First-principles data

gaseous GeCl2(thf), name: dichloro(tetrahydrofuran)germanium / binary-encounter-Bethe (BEB) theory on Hartree-Fock orbitals with an ωB97M-V threshold (remark: not checked against measurements) / ⟨σ_ion v⟩ for Maxwellian electrons at kT_e = 2 eV 4.8e-16 m³/s / ⟨σ_ion v⟩ for Maxwellian electrons at kT_e = 3 eV 4e-15 m³/s / ⟨σ_ion v⟩ for Maxwellian electrons at kT_e = 5 eV 2.6e-14 m³/s / ⟨σ_ion v⟩ for Maxwellian electrons at kT_e = 10 eV 1.4e-13 m³/s
Mo(110) (clean surface), MoO2Cl2 adsorbed on a full inhibitor layer of ethanol (bound by EtOH → C2H5O* + ½ H2; 5.9 per nm²), simulation cell cross-section 1.54 nm² / transition-state theory on r²SCAN+rVV10 (remark: not checked against measurements; it binds more strongly between the inhibitors; the adsorbed precursor is ionized, so this holds only at about one per cell; with estimated vibrations) / Arrhenius desorption activation energy of the intact molecule at 400 °C 1.10 eV / log10 of the attempt frequency for molecular desorption in s⁻¹ at 400 °C 16.4 / log10 k_des (k_des in s⁻¹) for desorption of the intact molecule at 250 °C 5.8 / log10 k_des (k_des in s⁻¹) for desorption of the intact molecule at 400 °C 8.2 / log10 k_des (k_des in s⁻¹) for desorption of the intact molecule at 550 °C 9.7
gaseous Si(tBu)F3, name: (tert-butyl)trifluorosilane / binary-encounter-Bethe (BEB) theory on Hartree-Fock orbitals with an ωB97M-V threshold (remark: not checked against measurements) / 100 eV total electron ionisation (EI) cross-section 14.5 Å² / 200 eV total electron ionisation (EI) cross-section 12.3 Å² / 500 eV total electron ionisation (EI) cross-section 7.59 Å² / 1000 eV total electron ionisation (EI) cross-section 4.70 Å²
anatase TiO2 co-doped with 4 Ga and 4 Sb on Ti sites per 8 formula units, space group P2/c, lowest-energy configuration sampled, fully relaxed at zero pressure, a ≤ b in the parent anatase frame / LDA (remark: the same calculation in r2SCAN+rVV10 missed its lab check) / soft-mode frequency along the a axis 236 cm-1 / soft-mode frequency ω_s in the b direction 236 cm-1 / soft-mode frequency (E ∥ c) 446 cm-1 / fractional soft-mode contribution to ε_ion along a 0.25 / proportion of the ionic dielectric response along b arising from the soft phonon 0.25 / soft-mode fraction of the ionic dielectric constant along c 0.72
non-crystalline InGaZnO4, H atom (neighbours Ga at 1.60 Å (which has 3 O); nearest O at 2.71 and 2.79 Å) at an O vacancy holding one H (charge +1; as H on metal; the missing O was bonded to 1 Ga and 2 Zn; nearest metals Ga at 1.7 Å, Zn at 2.2 Å, Zn at 2.3 Å, Ga at 3.2 Å and Ga at 3.4 Å) / HSE06 on r²SCAN geometries (remark: such values missed their lab check, which had only other elements; a learned potential made the glass) / ²H NMR quadrupolar coupling parameter C_Q 0.069 MHz / electric field gradient asymmetry parameter 0.08
calcium fluoride (Fm-3m), F-site As / DD-RSH-CAM (remark: a lower state may be missing; the carriers may be the host's own; a charge may not be stable; a further charge may be stable) / most positive stable charge state 6 e
T-phase (P42/nmc) Hf0.5Zr0.5O2 (101) film with 6 layers of metal ions and vacuum on both sides, indexed on a 3.6 × 3.6 × 5.2 Å cell, Hf and Zr in alternate planes, bare, doped with 1 Ge for Hf per 45 Å² cell, dopants in the outermost cation layer / r²SCAN+rVV10 (remark: not checked against measurements; the k-mesh can miss a band edge) / E_vac − E_VBM at the surface closest to the dopants 6.96 eV / ionisation potential of the surface furthest from the dopants 6.99 eV / electron affinity E_ea of the film face nearer the dopant atoms 2.75 eV / surface electron affinity on the side of the slab furthest from the dopant atoms 2.78 eV / calculated bandgap (counting any surface states) 4.2 eV
bare α-Al2O3(0001), ordered monolayer of the thiol C6H6S (R-SH → RS* + H*, R = phenyl, H* on a surface anion) / BEEF-vdW on rev-vdW-DF2 geometries (remark: not checked against measurements; a small difference, which magnifies errors) / reaction energy ΔE_r per molecule inserted into the monolayer (from 2.56 to 3.41 molecules/nm², negative if downhill) -0.9 eV / reaction energy ΔE_r per molecule inserted into the monolayer (from 3.41 to 5.11 molecules/nm², negative if downhill) -0.2 eV
hafnium oxide, recoil event initiated on the oxygen sublattice, monoclinic baddeleyite structure, axes a < b < c, β = 99°, bonded to 3 Hf, 192-atom cell at 0 K, kicked along [0.79 -1 0.68], 33° from pointing at a bonded neighbour, on a line that passes 1.0 Å from the O atom 2.6 Å ahead, one trajectory after a recoil of 29.7 eV / r²SCAN molecular dynamics / time to peak potential energy 46.0 fs / distance between the recoiling atom and its original site at the time of maximum PE 4.11 Å / Hf–Hf distance of closest approach in the simulation cell 3.00 Å / minimum Hf–O distance reached in the cell 1.38 Å / O–O distance of closest approach in the simulation cell 1.54 Å
gas-phase reaction ZnCl(NEt2) → ZnCl + NEt2 / ωB97M(2)//PBE0-D3(BJ) (remark: not checked against measurements) / ΔH_diss(298 K) of the bond 299.2 kJ mol⁻¹
α-cristobalite SiO2(101) with 4.9 single silanols per nm², reaction O-SiMe3* + BCl3 → O-BCl2* + SiMe3Cl (inhibitor's displacement; following O-H* + SiMe3(NMe2) → O-SiMe3* + HNMe2; the grafted Si is bonded to one O of the surface), 1.63 nm² cell / transition-state theory on HSE06-D3(BJ)//r²SCAN+rVV10 (remark: not checked against measurements) / log10 of the rate in s⁻¹ per unoccupied site for gas-phase reactant at 1 Torr crossing the barrier at 100 °C -18.4 / log10 of the rate in s⁻¹ per unoccupied site for gas-phase reactant at 1 Torr crossing the barrier at 200 °C -14.7 / log10 of the rate in s⁻¹ per unoccupied site for gas-phase reactant at 1 Torr crossing the barrier at 300 °C -12.2 / log10 of the rate in s⁻¹ per unoccupied site for gas-phase reactant at 1 Torr crossing the barrier at 400 °C -10.5 / lg(k/s⁻¹), adsorbed state → TS, at 100 °C -14.9 / lg(k/s⁻¹), adsorbed state → TS, at 200 °C -9.4
cubic diamond (carbon), Fe interstitial defect, defect conc. 1E20/cm³, zero charge, 2 unpaired e⁻ / HSE06 (partly with r²SCAN force constants) + T-matrix and Boltzmann transport (remark: the same calculation in r2SCAN missed its lab check; leaves out scattering by the defect's spin or reorientation; from a small supercell, whose images affect the defect strongly) / average defect scattering rate of 4 THz phonons from the force-constant difference alone 2.8 ns⁻¹ / average defect scattering rate of 6 THz phonons from the force-constant difference alone 22 ns⁻¹ / average defect scattering rate of 8 THz phonons from the force-constant difference alone 120 ns⁻¹ / average defect scattering rate of 12 THz phonons from the force-constant difference alone 220 ns⁻¹ / average defect scattering rate of 16 THz phonons from the force-constant difference alone 200 ns⁻¹ / average defect scattering rate of 24 THz phonons from the force-constant difference alone 190 ns⁻¹
the gas-phase reaction WH6 + NH3 → WH5(NH2) + H2 / PBE0-D3(BJ) (remark: not checked against measurements; the reactants first form a complex; the barrier from the reactants' complex may be much higher) / single-step enthalpy barrier at 298 K from separated reactants -12.6 kJ mol⁻¹ / entropic term ΔS‡ of the one-step barrier at 298 K and 1 bar, measured from separated reactants -138 J/(mol K)
beta-Si3N4 (P63/m), Ge on N's site, charge +2, spin 1/2, on the N site with 3 Si at a mean 1.73 Å, about C1 symmetry, nucleus: Si with 3 N at 1.70 to 1.71 Å and 1 Ge at 2.23 Å, 2.23 Å from the atom with the most spin / DD-PBE0 on HSE06 geometries (remark: this charge is never the stable one; the isotropic part lacks core polarization) / ²⁹Si a_iso -13.9 MHz / A_dip(²⁹Si) (A∥ = A_iso + 2A_dip) -4.45 MHz
Nb(110) with 0.8×10¹⁴ cm⁻² F adsorbed on the terrace, etch step *NbF + *F → NbF2(g) (the Nb is an adatom, and takes F from the terrace), 1.23 nm^2 surface supercell / RPBE//r²SCAN+rVV10 (remark: not checked against measurements) / ΔE to the adsorbed final state, prior to desorption -0.50 eV
pair of neutral Sc and Hg atoms in vacuum, projectile: Sc, target: Hg at rest, energy: lab frame, scattering: classical, potential: repulsive part, state: lowest found / scalar-relativistic r²SCAN (remark: not checked against measurements) / nuclear stopping cross section at 122 eV 169 eV Å² / nuclear stopping cross section at 367 eV 314 eV Å² / nuclear stopping cross section at 1224 eV 579 eV Å² / nuclear stopping cross section at 3672 eV 921 eV Å²
amorphous multicomponent oxide with In, Ga and Zn cations in a mole ratio of 5:1:3, O atom (bonded to 1 In, 1 Ga and 2 Zn; 3.18 Å from the defect) at an O vacancy (charge 0; the missing O was bonded to 2 In and 2 Zn; nearest metals In at 1.4 Å, Zn at 1.8 Å, Zn at 2.6 Å, In at 2.6 Å and Zn at 3.1 Å) / r2SCAN (remark: not checked against measurements; a learned potential made the glass; with the core hole its sign may differ) / ΔE_B(O 1s, initial state) with respect to the pristine-film O average 0.26 eV / initial-state O 1s core-level shift (CLS) from the same atom's binding energy in the pristine structure 0.09 eV
amorphous In-Ga mixed oxide with a molar In-to-Ga ratio of 3:1, In atom (neighbours O at 2.02, 2.11, 2.11 and 2.19 Å; nearest metal Ga at 3.07 Å; 2.5 Å from the defect) at an O vacancy (charge +2; the missing O was bonded to 3 In; nearest metals In at 2.3 Å, In at 2.5 Å, In at 2.6 Å, In at 2.6 Å and Ga at 3.5 Å) / LAK ΔSCF on r²SCAN geometries (remark: not checked against measurements; a learned potential made the glass; without the cell's charged background, about 0.2 eV higher per unit of positive charge) / In 3d core-level binding energy shift relative to the In average in the defect-free film 0.27 eV
deprotonation of [Cu(C6H6O7)(H2O)3] to [Cu(C6H5O7)(H2O)3]⁻ and H⁺ in aqueous solution, ligand, in any protonation state: citrate / ωB97M-V/C-PCM//B3LYP-D4 with no outer waters and a literature proton hydration energy (remark: the same calculation in ωB97M-V/SMD missed its lab check) / pKa value at 25 °C 5.0
amorphous multicomponent oxide with In, Ga and Zn cations in a mole ratio of 5:1:6, O atom (bonded to 2 In and 1 Zn at 1.94 to 2.03 Å), defect-free quenched configuration #4 / LAK on r²SCAN geometries (remark: such values missed their lab check; a learned potential made the glass) / ¹⁷O quadrupole coupling C_Q (eQV_zz/h) 4.72 MHz
ZrO2:(Ta,N) in the polar Pca2₁ phase, 6.25% cation-site Ta and 3.12% anion-site N, zero pressure, one Zr30Ta2O62N2 SQS / PBEsol (remark: not checked against measurements) / ⟨ε_∞⟩ 5.70
gas-phase dissociation GaH2(SiMe3) → GaH2 + SiMe3 / ωB97M-V//ωB97X-D3(BJ) (remark: not checked against measurements) / bond dissociation energy at 0 K 2.98 eV
bare Ru(0001) slab, C atom (in C10H9Ru; bonded to H, 2 C and Ru; one of 7 alike) of reacted RuCp2 (split into C10H9Ru (on Ru) and H (on Ru)), surface coverage 0.99 nm⁻² / r²SCAN+rVV10 (remark: other products may be lower) / bond length d(C-H) 1.08 Å / smallest bond length d(C–C) 1.42 Å / maximum C–C bond length 1.45 Å / bond length d(C-Ru) 2.24 Å / Δz above the uppermost heavy atom of the adsorbate-free surface 2.7 Å
pair of neutral C and O atoms in vacuum, projectile: O, target: C at rest, energy: lab frame, scattering: classical, potential: repulsive part, state: lowest found / scalar-relativistic r²SCAN (remark: not checked against measurements) / nuclear stopping cross section at 233 eV 126 eV Å² / nuclear stopping cross section at 700 eV 214 eV Å² / nuclear stopping cross section at 2332 eV 263 eV Å² / nuclear stopping cross section at 6996 eV 260 eV Å²
the gas-phase reaction NH3 + cyclo[OSiH2OSiH2OSiH2OSiH2] → NH2SiH2OSiH2OSiH2OSiH2OH, second reactant: a molecular model of a siloxane ring of four Si; surface modeled: silica / ωB97M-V//ωB97X-D3(BJ) (remark: not checked against measurements) / enthalpy change from reactants to products at 298 K 37.0 kJ mol⁻¹ / Gibbs free energy of the products relative to the reactants at 100 °C and 1 bar 84.2 kJ mol⁻¹ / Gibbs free energy of the products relative to the reactants at 200 °C and 1 bar 96.6 kJ mol⁻¹ / Gibbs free energy of the products relative to the reactants at 300 °C and 1 bar 108.6 kJ mol⁻¹ / Gibbs free energy of the products relative to the reactants at 400 °C and 1 bar 120.3 kJ mol⁻¹
amorphous multicomponent oxide with In, Ga and Zn cations in a mole ratio of 2:1:3, O atom (bonded to 2 In and 2 Zn; 3.31 Å from the defect) at an O vacancy holding one H (charge -1; as H on metal; the missing O was bonded to 1 In, 2 Ga and 1 Zn; nearest metals Ga at 1.3 Å, In at 1.7 Å, Zn at 2.7 Å, Ga at 3.1 Å and Zn at 3.3 Å) / r2SCAN (remark: not checked against measurements; a learned potential made the glass; metals trap two of the electrons, and in HSE06 such forms are almost never as stable as charge +1; without the cell's charged background, about 0.2 eV higher per unit of positive charge; with the core hole its sign may differ) / ΔE_B(O 1s, initial state) with respect to the pristine-film O average 0.24 eV / initial-state O 1s core-level shift (CLS) from the same atom's binding energy in the pristine structure -0.06 eV
diamond cubic Si (Fd-3m), B on Si's site next to interstitial Cr, charge 0, spin 5/2, about C3v symmetry, nucleus: Cr with 1 B at 2.25 Å and 9 Si at 2.47 to 2.79 Å, part of the defect and with the most spin / PBEsol on HSE06 geometries (remark: not checked against measurements) / ⁵³Cr quadrupole coupling constant 5.22 MHz
gallium nitride, B-vacancy pair (B_Ga–v_Ga), charge -1, spin 1, about C1 symmetry, nucleus: Ga with 4 N at 1.92 to 1.96 Å, 5.26 Å from the atom with the most spin / HSE06 (remark: the isotropic part lacks core polarization) / principal value of A(⁶⁹Ga) closest to zero -48.6 MHz / intermediate-magnitude principal value of the ⁶⁹Ga hyperfine tensor -49.9 MHz / ⁶⁹Ga principal hyperfine coupling constant (largest in magnitude) -50.1 MHz
clean TiN(100), reaction APTES → C9H22NO3Si* + H* (by C-H scission, with the H going to the surface's N; APTES = (3-aminopropyl)triethoxysilane), in-plane cell area 1.16 nm², pressure of the gas 10 Pa / transition-state theory on r²SCAN+rVV10 (remark: this method missed its lab check on sticking probabilities; crowded by its periodic images; the product can fall back, so it assumes a further step that takes 1 s; with estimated vibrations) / log10 of the net rate per site in s⁻¹ at 150 °C, ignoring competing reactions -8.5 / log10 of the net rate per site in s⁻¹ at 250 °C, ignoring competing reactions -6.4 / log10 of the net rate per site in s⁻¹ at 350 °C, ignoring competing reactions -5.0 / log10 of the net rate per site in s⁻¹ at 450 °C, ignoring competing reactions -3.9
aqueous [AuCl(OH)(H2O)2]⁺, square planar, singlet / B3LYP-D4/C-PCM with no outer waters / O–H bond length for the most positively charged H 0.977 Å / zero-point vibrational energy 172.8 kJ mol⁻¹ / coordination number of Au 4
bare Rh(111) slab, surface Rh atom (bonded to 9 Rh, and to N and Hf of the adsorbate; 0.2 Å above the adsorbate-free surface's top heavy atom; one of 3 alike) beside intact adsorbed Hf(NMe2)4, surface coverage 1.01 nm⁻² / r²SCAN+rVV10 / smallest bond length d(Rh–Rh) 2.65 Å / maximum Rh–Rh bond length 2.83 Å / surface–adsorbate Rh–N bond length 2.17 Å / surface–adsorbate Rh–Hf bond length 2.82 Å
zinc blende Si0.5Ge0.5 (F-43m), vacancy-F pair (v_Ge–F_i), alloy with ordered site occupancy, spin-only moment 0 μ_B at charge state +1, 1 μ_B at charge state 0 / DD-r²SCAN (remark: the same atoms are lower as another defect; one charge is never the lowest (negative U)) / total mass-weighted distortion ΔQ (+1/0) 2.54 amu^½ Å / maximum ionic displacement between the +1 and 0 charge states 0.19 Å